Simulation summary

With DFT (r2SCAN), we obtain for molybdenum incorporated on the lead sublattice in orthorhombic PbZrO$_3$ (4h Wyckoff site, 8 O neighbours, mean distance 2.73 Å) (remark: this charge state isn't settled) a distance between Mo and its nearest neighbor O in the -2 charge state of 2.11 Å, a displacement of Mo from the lattice site in charge state -2 of 1.37 Å, a distance between Mo and its nearest neighbor O in the -4 charge state of 2.18 Å and a displacement of Mo from the lattice site in charge state -4 of 1.43 Å.
Calculations on molybdenum incorporated on the zirconium sublattice in monoclinic ZrO$_2$ with DD-RSH-CAM (remark: this charge state isn't settled) yield a distance between Mo and its nearest neighbor O in the -4 charge state of 2.08 Å and a displacement of Mo from the lattice site in charge state -4 of 0.66 Å.